Si5C3 [R3m, rhombohedral] (-1% uniaxial strain along [0001]) was studied in HSE, where its average DOS within approximately ±0.2 eV of the Fermi level equals 0.135 states/eV per atom, its strain energy Es equals 1.858 meV/atom and its uniaxial stress (+ tensile, − compressive) equals -4.718 GPa.